cubic KRbSe in F-43m
functional: PBEsol
me*: 0.31 m0

rhombohedral Al4NAs2P in R3m
functional: HSE12s
me*: 0.18 m0

hexagonal ordered Rb0.5Cs0.5ScSe2 in P-6m2
functional: LDA
me*: 1.66 m0

RbCsCaH4 in I4mm
functional: OFR2
me*: 0.77 m0

orthorhombic SrCaHgF6 in Imm2
functional: r2SCAN
me*: 0.71 m0

monoclinic Cd3Al2GaSb3Te3 in Cm
functional: HSE06
me*: 0.08 m0

rhombohedral ordered Sc0.4In0.4Al0.2N in R-3m
functional: LDA
me*: 0.43 m0

tetragonal PbZn3S4 in I-42m
functional: PBEsol
me*: 0.36 m0

cubic N2H8AtCl in F-43m
functional: r²SCAN+D4
me*: 0.30 m0

cubic AgCdIrH6 in F-43m
functional: BLYP+D3(BJ)+SOC
remark: doubtful
me*: 1.38 m0

CsAuICl in Cm
functional: WC
me*: 0.66 m0

rhombohedral Cu3VS3Te in R3m
functional: r2SCAN
me*: 1.70 m0

NaBSiS4 in I-4
functional: r2SCAN
remark: doubtful
me*: 0.70 m0

tetragonal Ba2AlNbO6 in P4/mmm
functional: SCAN+rVV10
remark: doubtful
me*: 0.44 m0

orthorhombic Li2SnO3 in Cmc21
functional: PBEsol
me*: 0.44 m0

orthorhombic ordered FrRb3Te0.5Se1.5 in Fmm2
functional: HSE06
me*: 0.31 m0

Al3AsSb2 in Imm2
functional: r2SCAN
me*: 0.36 m0

rhombohedral Sr2PCl in R-3m, using the Ba2PCl cell parameters
functional: PBEsol
me*: 0.28 m0

monoclinic Be3Zn3TeSe5 in Cm
functional: PBEsol
remark: doubtful: it relaxed to a cell whose proportions differ from the given one's by over 8%
me*: 0.35 m0

tetragonal HfGeO4 in I41/amd
functional: LDA
me*: 0.45 m0

rhombohedral MgY2HfO6 in R-3
functional: mBJ
me*: 1.50 m0

monoclinic GaAlS2Se in Cm
functional: PBEsol
me*: 0.22 m0

rhombohedral Li2HfCl6 in R-3
functional: LDA
remark: doubtful
me*: 2.47 m0

Ag2CdGeSe4 in I-4
functional: r2SCAN
me*: 0.08 m0

tetragonal ordered Cd0.25Hg0.25Zn0.5Te in I-4
functional: LDA
me*: 0.05 m0

ZnY2O4 in Fd-3m
functional: rSCAN
me*: 0.37 m0

monoclinic ordered Zn0.5Cd0.5S0.25Te0.75 in C2
functional: PBEsol
me*: 0.08 m0

orthorhombic Rb2CdO2 in Ibam
functional: HSE06
me*: 0.36 m0

monoclinic Ca3Al2GaSi2TaO14 in C2
functional: PBEsol
me*: 0.97 m0

trigonal LiIrO2 in P-3m1
functional: TASK
me*: 0.97 m0

hexagonal RbTlS2 in P-6m2
functional: PBEsol
me*: 0.33 m0

orthorhombic Lu2ScInGaN5 in Imm2
functional: PBEsol
me*: 0.65 m0